At the r2SCAN meta-GGA level, Na on Hf's site in HfO2 (space group Pca21) shows a d_NN(Na–O) at q = +1 of 2.07 Å and a magnitude of the Na displacement from its lattice site for defect charge +1 of 0.32 Å.